Calculated properties

* C₁₅H₁₆N₅O₃ in P1̄, #2: r2SCAN+rVV10 C 2p electron count per atom (filled states) 2.6, centroid of the occupied C 2p PDOS (E_VBM = 0) -5.78 eV, H 1s electron count per atom (filled states) 0.6, centroid of the occupied H 1s PDOS (E_VBM = 0) -6.48 eV, O 2p electron count per atom (filled states) 4.7, centroid of the occupied O 2p PDOS (E_VBM = 0) -4.97 eV
* Ca₂VWO₆ (calcium vanadium tungsten oxide) in C2/m, #12: r2SCAN+U V 3d electron count per atom (filled states) 3.4, centroid of the occupied V 3d PDOS (E_VBM = 0) -1.72 eV, W 5d electron count per atom (filled states) 3.1, centroid of the occupied W 5d PDOS (E_VBM = 0) -6.89 eV, O 2p electron count per atom (filled states) 5.1, centroid of the occupied O 2p PDOS (E_VBM = 0) -5.18 eV
* BaZnO2 in P3121: DFT (r2SCAN) Ba 5p electron count per atom (filled states) 5.9, centroid of the occupied Ba 5p PDOS (E_VBM = 0) -10.97 eV, Zn 3d electron count per atom (filled states) 9.9, centroid of the occupied Zn 3d PDOS (E_VBM = 0) -4.74 eV, O 2p electron count per atom (filled states) 5.4, centroid of the occupied O 2p PDOS (E_VBM = 0) -1.74 eV
* Rb₂K₃AgBr₆ (rubidium potassium silver bromide) in C2/m, #12: r2SCAN+rVV10 Br 4p electron count per atom (filled states) 5.7, centroid of the occupied Br 4p PDOS (E_VBM = 0) -1.46 eV